First-principles data

Compound; Space group; Theory; Result
BaGaSb3; Cc; r2SCAN with spin–orbit coupling; "valence-band spin splitting 170 meV; spin splitting ΔCB 94 meV"
C8H4N2S2; P21/c; r2SCAN with spin–orbit coupling; "valence-band spin splitting 0.00 meV; valence-band spin-splitting constant 0.00 eV Å; spin splitting ΔCB 0.00 meV; linear spin-splitting coefficient of the conduction band 0.00 eV Å"
CsK2Na3Br6; C2/m; r2SCAN with spin–orbit coupling; "valence-band spin splitting 0.00 meV; valence-band spin-splitting constant 0.00 eV Å; spin splitting ΔCB 0.00 meV; linear spin-splitting coefficient of the conduction band 0.00 eV Å"
La(SeO4)Cl; C2/m; r2SCAN with spin–orbit coupling; "valence-band spin splitting 0.00 meV; valence-band spin-splitting constant 0.00 eV Å; spin splitting ΔCB 0.00 meV; linear spin-splitting coefficient of the conduction band 0.00 eV Å"
K2TlInTe4; I-42m; r2SCAN with spin–orbit coupling; "valence-band spin splitting 10 meV; spin splitting ΔCB 0.00 meV; linear spin-splitting coefficient of the conduction band 0.08 eV Å"
Mg(HSO4)2·H2O; P21/c; r2SCAN with spin–orbit coupling; "valence-band spin splitting 0.00 meV; valence-band spin-splitting constant 0.00 eV Å; spin splitting ΔCB 0.00 meV; linear spin-splitting coefficient of the conduction band 0.00 eV Å"
Sr4Mg3F14; P-62m; r2SCAN with spin–orbit coupling; "valence-band spin splitting 0.00 meV; spin splitting ΔCB 0.00 meV"
ordered In0.5Al0.5Te; I-42d; r2SCAN with spin–orbit coupling; "valence-band spin splitting 19 meV; spin splitting ΔCB 130 meV"
Li2PdSe2; Cmc21; r2SCAN with spin–orbit coupling; "valence-band spin splitting 0.00 meV; valence-band spin-splitting constant 0.06 eV Å; spin splitting ΔCB 1 meV"
RbNaTl2Cl8; I-4; r2SCAN with spin–orbit coupling; "valence-band spin splitting 0.00 meV; spin splitting ΔCB 0.00 meV"
C4H5N3S; P21/c; r2SCAN with spin–orbit coupling; "valence-band spin splitting 0.00 meV; valence-band spin-splitting constant 0.00 eV Å; spin splitting ΔCB 0.00 meV; linear spin-splitting coefficient of the conduction band 0.00 eV Å"
TlH2Cl3; C2/c; r2SCAN with spin–orbit coupling; "valence-band spin splitting 0.00 meV; valence-band spin-splitting constant 0.00 eV Å; spin splitting ΔCB 0.00 meV; linear spin-splitting coefficient of the conduction band 0.00 eV Å"
CsLiTlBr3; P21/m; r2SCAN with spin–orbit coupling; "valence-band spin splitting 0.00 meV; valence-band spin-splitting constant 0.00 eV Å; spin splitting ΔCB 0.00 meV; linear spin-splitting coefficient of the conduction band 0.00 eV Å"
Sn3Se2I2; C2/m; r2SCAN with spin–orbit coupling; "valence-band spin splitting 0.00 meV; valence-band spin-splitting constant 0.00 eV Å; spin splitting ΔCB 0.00 meV; linear spin-splitting coefficient of the conduction band 0.00 eV Å"
K2PdTe2; Immm; r2SCAN with spin–orbit coupling; "valence-band spin splitting 0.00 meV; valence-band spin-splitting constant 0.00 eV Å; spin splitting ΔCB 0.00 meV; linear spin-splitting coefficient of the conduction band 0.00 eV Å"
Ba3SrMg2Te2O12; R3m; r2SCAN with spin–orbit coupling; "valence-band spin splitting 0.00 meV; spin splitting ΔCB 0.00 meV"